First-principles data

## Ru2GeSi in Fm-3m
r²SCAN results
volume: 13.1 Å³ per atom

## FeNi2Cl6, sheet
GGA-PBEsol results
largest spin moment on one atom: 3.470 μB

## TaTi<sub>3</sub>Si<sub>4</sub> in Pmmm, +2.4% isotropic strain within the (100) plane
LDA results
lattice constant a: 3.449 Å
lattice constant b: 4.379 Å
lattice constant c: 7.708 Å
density: 6.231 g/cm³
mean distance to the nearest neighbour: 2.578 Å
shortest distance from Ta to its first shell of neighbours: 2.614 Å

## W4MoN5 in P-6m2, +2% uniaxial strain along [0001]
revPBE results
density of states within about 0.2 eV of the Fermi level: 0.574 states/eV per atom

## Ga<sub>2</sub>PAs in Pmn2<sub>1</sub>, +1% isotropic strain within the (001) plane
LDA+SOC results
mean electron effective mass: 0.05 electron masses

## Ga<sub>2</sub>Te<sub>3</sub>, two-dimensional (2D) nanosheet, in the In<sub>2</sub>Te<sub>3</sub> lattice
r²SCAN results
work function: 5.59 eV

## NbTaC<sub>2</sub> in R-3m
GGA-PBE results
remark: doubtful: it includes the strain energy of another functional's geometry
formation energy: -0.65 eV per atom

## FeCoSi4 in Imma
GGA-PBE results
formation energy: -0.36 eV per atom

## β-GaS
HSE06@PBE results
theoretical band gap: 2.25 eV
experiment: band gap = 2.5 eV

## Ti<sub>4</sub>C<sub>3</sub>N in Pm-3m, (001)-plane biaxial strain: +1.6%, cell clamped out of plane
GGA-PBE results
density of states within about 0.2 eV of the Fermi level: 0.228 states/eV per atom

## PdNi<sub>2</sub> in Immm, +1.5% axial strain along [001] at fixed cross-section
GGA-PBE results
theoretical band gap: 0.00 eV

## TbAs in I4/mmm, in the TbP lattice
GGA-PBE results
theoretical band gap: 0.00 eV